Simulation summary

## amorphous In-Ga-Zn oxide (In:Ga:Zn = 4:1:1), In atom (bonded to 6 O; 3.09 Å from the defect) at interstitial H (charge -1; as H on metal; nearest metals In at 1.8 Å, In at 3.1 Å, In at 3.4 Å, In at 3.5 Å and In at 3.5 Å)
LAK on r2SCAN geometries results
remark: such values missed their lab check, which had only other elements; a learned potential made the glass; usually not the lowest form at this charge
QCC C_Q for In-115: 256 MHz

## fully Cl-covered Si(111) (one terminal Cl per top Si), Xe atom (no bond to the surface) of reacted XeF2 (split into Xe (with no bond to the surface) and 2 × F (on Si)), adsorbed at a surface density of 0.87 × 10¹⁴ per cm²
r2SCAN+rVV10 results
remark: other products may be lower
height along the surface normal, measured from the adsorbate-free slab's topmost heavy atom: 3.3 Å

## shorted MFM stack of TaC(110)/o-Hf0.5Zr0.5O2(001) (Pca21)/TaC(110), 8 cation planes thick, ordered alloy, rock-salt TaC strained to fit the film, abrupt single-domain model, polarization counted from cubic fluorite, at the interface that the polarization points toward
r2SCAN+rVV10 results
remark: not checked against measurements; the film reconstructed here
Hf(film)–Ta(electrode) contacts per unit interface area: 13.9 per nm²
shortest Hf(film)–Ta(electrode) distance: 3.04 Å
mean contact distance d(Hf_film–Ta_electrode): 3.32 Å

## dissociation of adsorbed SiH3CH3 into adsorbed SiH2CH3 and H on O-covered, Si-terminated tetragonal MoSi2(112) (12.1 O nm⁻²), surface cell area 1.24 nm²
RPBE//rev-vdW-DF2 results
remark: the surface itself rearranges; the layer has a lower arrangement that the search missed; may include a further rebuilding of the surface
E_TS − E_IS, with the adsorbed reactant as initial state: 1.51 eV
reverse barrier referenced to the products adsorbed separately: 1.41 eV

## W2C (P-31m, #162), tungsten-site iron
optB86b-vdW on r2SCAN geometries results
remark: not checked against measurements
solution energy of Fe relative to bulk Fe and bulk W: 0.53 eV

## amorphous SiO2 with 1.4 free OH per nm², top Si atom (originally bonded to 4 O) carrying 3 CH3COO (the surface has 3 H on its O atoms), 1.45 nm² surface cell
r2SCAN+rVV10 results
remark: a state may be metastable; another Si also takes a fifth neighbour, which the equation doesn't show; one patch of a glass that a learned potential made; the site is in a strained three-membered ring; the surface is metastable, as it has a lower form
Δz of the Si atom (positive outward): 0.89 Å

## MgO (Fm-3m, #225), lithium–vacancy complex (Li_Mg–V_O), in the q = +1 charge state
DFT (r2SCAN) results
remark: such values missed their lab check, which had only other elements; the frozen core may make Mg's shifts 10 to 20% too large
mean initial-state Mg 2p binding energy shift of 4 atoms at 2.6 Å from the defect centre, relative to the pristine crystal: 0.68 eV
initial-state chemical shift of the magnesium 2p binding energy for one atom 3.5 Å from the centre of the defect, referenced to the perfect lattice: 0.76 eV
mean initial-state Mg 2p binding energy shift of 4 atoms at 3.7 Å from the defect centre, relative to the pristine crystal: 0.23 eV

## Mo3Si (Pm-3n, #223), free-standing [111] nanowire (d = 0.59 nm), Mo12Si4 per period, 16 atoms in total
RPBE on rescaled r2SCAN geometries results
remark: functionals differ widely on its moments
computed band gap: 0.06 eV
measured: undoped Mo3Si (Pm-3n): band gap 0 eV (a metal, no gap)

## individual Pt atom on the (100) surface of W
DFT-PBEsol results
remark: the same calculation in r2SCAN+rVV10 missed its lab check on barriers
adatom migration barrier for hopping in the most favourable direction: 1.021 eV
activation energy for adatom hopping in the second easiest direction: 1.063 eV
exchange-mechanism migration barrier of the adatom at the surface: 1.234 eV

## reaction Si3H8* → SiH3SiH2* + SiH3* on Ni-terminated δ-Ni2Si(100) (axes b < a < c) precovered with 13.4 Si per nm², surface cell area 1.05 nm²
harmonic transition-state theory on optB88-vdW//rev-vdW-DF2 results
remark: the same calculation in rev-vdW-DF2 missed its lab check on clean surfaces' barriers; the surface itself rearranges
base-10 logarithm of the forward reaction rate constant in s⁻¹ at 200 °C: 4.2
base-10 logarithm of the forward reaction rate constant in s⁻¹ at 300 °C: 5.6
base-10 logarithm of the forward reaction rate constant in s⁻¹ at 400 °C: 6.5
log10 of the reverse reaction rate per site in s⁻¹ at unit coverages and 300 °C: -6.0
log10 of the reaction probability per incident gas molecule at 300 °C: -4.9

## clean (111) surface of Cu2O, C atom (in C4H10Ga; bonded to 2 H, C and Ga; one of 2 alike) of reacted GaEt3 (split into C4H10Ga (on O) and C2H5CuO (with CuO from the slab, with no bond to the surface)), adsorbed at a surface density of 0.81 × 10¹⁴ per cm²
PBEsol ΔSCF on r2SCAN+rVV10 geometries results
remark: not checked against measurements; another termination may be more stable; the surface is metastable, as it has a lower form; includes a rearrangement of the slab; other products may be lower
CLS of C 1s relative to C bonded to 2 H, C and Ga in triethylgallium vapour: -0.71 eV

## LiNbO3-type LiTaO3, tantalum-site bismuth
DFT (r2SCAN) results
bismuth Bader net charge at a total defect charge of 0: 2.69 e
bismuth Bader net charge at a total defect charge of -2: 2.05 e

## Pca2₁ ZrO2 with Ba on 6.25% and W on 6.25% of the cation sites, zero pressure, single Zr28Ba2W2O64 SQS realization, uniform (no nucleation or domain walls) switching via Pbcm with through-plane O displacement past the cations
DFT (LDA) results
remark: the same calculation in r2SCAN+rVV10 missed its lab check; real films switch at far lower fields
E_c (intrinsic, max. path slope, forward): 13.2 MV/cm
E_c,int from the path's maximum slope, backward direction: 12.7 MV/cm

## HCO adsorbed on Ru(10-15) precovered with trimethylenemethane at 2.2 per nm², 1.35 nm² cell, tmm: trimethylenemethane
rev-vdW-DF2 results
remark: the layer has a lower arrangement that the search missed; the search may have missed a lower arrangement of the layer
minimum adsorbate–surface C–Ru distance: 2.07 Å
minimum adsorbate–surface O–Ru distance: 2.10 Å
length of the C–H bond in the adsorbed state: 1.11 Å
length of the C–O bond in the adsorbed state: 1.39 Å

## homogeneous gas reaction in which AlH2F and BH3 swap ligands to yield AlH3 and BH2F
ωB97M-V//ωB97X-D3(BJ) results
remark: not checked against measurements
enthalpy of reaction at 298 K: 38.2 kJ/mol
Gibbs free energy of reaction at 100 °C and 1 bar: 38.0 kJ/mol
Gibbs free energy of reaction at 200 °C and 1 bar: 38.0 kJ/mol
Gibbs free energy of reaction at 300 °C and 1 bar: 38.2 kJ/mol
Gibbs free energy of reaction at 400 °C and 1 bar: 38.3 kJ/mol

## hydroxylated m-ZrO2(-111) at a bridging OH coverage of 4.5 nm⁻², surface Zr atom (bonded to 6 O, and to N of the adsorbate; 1.3 Å below the adsorbate-free surface's top heavy atom) beside the adsorbed product of the step O-H* + O-Hf(NEtMe)3* → (O)2Hf(NEtMe)2* + HNEtMe (earlier: Hf(NEtMe)4 binds at O-H and loses NEtMe as HNEtMe), adsorbed at a surface density of 0.75 × 10¹⁴ per cm²
HSE06 ΔSCF on r2SCAN+rVV10 geometries results
remark: its lab check passed, but had no case like this; its calibration, in a metal, may not carry over; the product may have lower forms; less sure for a transition metal in a compound
E_B(Zr 3d5/2) (adsorbate-free surface E_vac = 0, calibrated to one experimental line): 186.02 eV